Formula; Space group; Case; Theory; Result; measured
cubic Ag-Ti-In compound Ag2TiIn; Fm-3m; -; DFT (r2SCAN); "largest atom-resolved magnetic moment 1.00 μB; saturation magnetization 0.00 T; Fermi-level spin polarization magnitude 0.00 %; ferromagnetic stabilization energy relative to the lowest competing magnetic order -52 meV per magnetic atom"; -
monoclinic Al2Te3 (aluminum telluride); Cc; -; r²SCAN+rVV10; bulk elastic modulus 31 GPa; -
alpha-V2Mg2O7; P2_1/c; -; r²SCAN+rVV10; "ρ 3.43 g/cm³; energy relative to the most stable decomposition products -7 meV per atom; cohesive energy Ec 5.86 eV/atom"; V2Mg2O7 (phase not stated): density 3.1 g/cm³ (298 K)
rhombohedral Li2Ta4O11 (lithium tantalum oxide); R-3c; gap: own, wavelength: 589, thickness: 500; r²SCAN with independent particles and r²SCANh's gap, at long wavelengths; "static refractive index in the independent-particle approximation 2.10; zero-frequency birefringence at the independent-particle level 0.067"; -